Calculated properties

- GaAl5Sb6 in Pmm2, neutral Ga-on-Sb antisite (site 1 of 4), 48-atom cell, from the pure elements: r2SCAN+D3(BJ) (remark: doubtful) ΔE_f 2.17 eV
- Cu1 Si1 Y1 in P4/nmm, No. 129, Va_Y[0] defect, 24-atom cell, from the pure elements: DFT (LDA) (remark: doubtful: it includes the strain energy of another functional's geometry) ΔE_f 4.22 eV
- Cu7 Ir1 in Fm-3m, No. 225, Va_Ir[0] defect, 32-atom cell, Cu-rich: PET-MAD-S 1.6 (machine-learned potential) ΔE_f 1.61 eV
- K1 La2 O6 Ta1 in C2/m, No. 12, Va_O[0] defect (site 4 of 4), 40-atom cell, from the pure elements: DFT-HSE06 (remark: doubtful: it includes the strain energy of another functional's geometry) ΔE_f 6.17 eV
- As2 Co1 Zr6 in P31m, No. 157, Co_i[0] defect, 27-atom cell, from the pure elements: DFT-HSE06 (remark: doubtful: it includes the strain energy of another functional's geometry) ΔE_f 1.79 eV
- Hf6MoAl in C2/m, neutral Hf-on-Al antisite, 32-atom cell, from the pure elements: mBEEF (remark: doubtful: it includes the strain energy of another functional's geometry) ΔE_f 2.22 eV
- Ga1 Ge1 Na1 O4 in I-4, No. 82, F_i[0] defect, 35-atom cell, from the pure elements: DFT-HSE06 ΔE_f 0.07 eV
- La2Pt2Au in P4/mbm, neutral H interstitial, 30-atom cell, from the pure elements: DFT-HSE06 (remark: doubtful: it includes the strain energy of another functional's geometry) ΔE_f -0.23 eV
- La2Y3LuO9 in P3m1, neutral O vacancy (site 8 of 9), 45-atom cell, from the pure elements: DFT-PBEsol ΔE_f 6.64 eV
- Al4 In4 P5 Sb3 in Pm, No. 6, Va_Al[0] defect (site 1 of 4), 64-atom cell, from the pure elements: DFT-PBEsol (remark: doubtful) ΔE_f 2.79 eV
- Cs1 F1 H1 in C2/m, No. 12, Va_Cs[0] defect, 24-atom cell, from the pure elements: DFT-r2SCAN ΔE_f 4.81 eV
- Ag2 Al1 in Cm, No. 8, Va_Ag[0] defect (site 3 of 4), 36-atom cell, Al-rich: DFT-PBEsol ΔE_f 0.76 eV
- Hg1 Se2 Te3 Zn4 in Cm, No. 8, H_i[0] defect, 30-atom cell, from the pure elements: optB88-vdW (remark: doubtful: it includes the strain energy of another functional's geometry) ΔE_f 1.44 eV
- In2 Li2 S6 Si1 in Cc, No. 9, In_Li[0] defect (site 2 of 2), 44-atom cell, from the pure elements: DFT-r2SCAN ΔE_f 2.71 eV
- Hf6 Pt1 Sn1 in Pm-3, No. 200, Sn_Pt[0] defect, 32-atom cell, from the pure elements: SCAN+rVV10 (remark: doubtful: it includes the strain energy of another functional's geometry) ΔE_f 0.72 eV
- C1 Co1 La2 Mg1 in P4/mmm, No. 123, Va_La[0] defect, 30-atom cell, from the pure elements: DFT-r2SCAN ΔE_f 1.30 eV
- As2 Rb2 S1 Se3 in P1, No. 1, S_i[0] defect, 32-atom cell, from the pure elements: PET-MAD-S 1.6 (machine-learned potential) ΔE_f 0.32 eV
- ScZrTi2P2 in I4mm, neutral Ti vacancy, 30-atom cell, from the pure elements: mBEEF (remark: doubtful: it includes the strain energy of another functional's geometry) ΔE_f 1.25 eV
- Cd2 Mg1 O8 Zn5 in Pm, No. 6, O_i[0] defect, 32-atom cell, from the pure elements: r2SCAN+rVV10 ΔE_f 1.47 eV
- Pd5Se8 in I-4m2, neutral Se interstitial, 26-atom cell, Pd-rich: MACE-MPA-0 (machine-learned potential) ΔE_f 1.02 eV
- Si4 Ta1 W1 in C2/m, No. 12, B_i[0] defect, 36-atom cell, from the pure elements: DFT (LDA) (remark: doubtful: it includes the strain energy of another functional's geometry) ΔE_f 0.51 eV
- ordered In0.375Ga0.625N in Pm, No. 6, Va_In[0] defect (site 1 of 3), 32-atom cell, from the pure elements: DFT-PBEsol ΔE_f 5.98 eV
- I2 La2 Pb1 in P-3m1, No. 164, Va_Pb[0] defect, 35-atom cell, from the pure elements: MS1 (remark: doubtful: it includes the strain energy of another functional's geometry) ΔE_f 2.63 eV
- Ag1 Cu1 Ni1 Sn1 in P21/m, No. 11, Va_Cu[0] defect, 32-atom cell, from the pure elements: DFT-PBEsol ΔE_f 0.09 eV